Calculated properties

* Zn impurity at the hcp Ru (11-24)[1-100] symmetric tilt GB, Ru-site substitution, solute areal density 1.55 nm⁻²: DFT (r2SCAN) shortest Zn-Ru distance 2.74 Å, Bader charge of the Zn solute 0.31 e, expansion normal to the boundary, relative to the clean one 0.01 Å